Hf2Pd3Pt [P4mm] was studied in r2SCAN meta-GGA, where its compression modulus equals 180 GPa.

SrP$_{7}$ [P2$_{1}$/c] was studied in r2SCAN meta-GGA, where its compression modulus equals 42 GPa.

Within r2SCAN meta-GGA, Sc5As4Se [Immm] is found to have a compression modulus of 91 GPa.

FeRu$_{3}$Al$_{4}$ [I4/mmm] was studied in r2SCAN meta-GGA, where its compression modulus equals 195 GPa.

KCu$_{2}$H$_{3}$S$_{2}$O$_{10}$ [C2/m] was studied in r2SCAN meta-GGA, where its compression modulus equals 55 GPa.

CsNiPdF$_{5}$ [Imma] was studied in r2SCAN+U, where its compression modulus equals 49 GPa.

CoZr$_{2}$S$_{4}$ [Cm] was studied in r2SCAN meta-GGA, where its compression modulus equals 69 GPa.

Within r2SCAN+rVV10, C$_{2}$H$_{7}$N$_{7}$ [Pnma] is found to have a compression modulus of 15 GPa.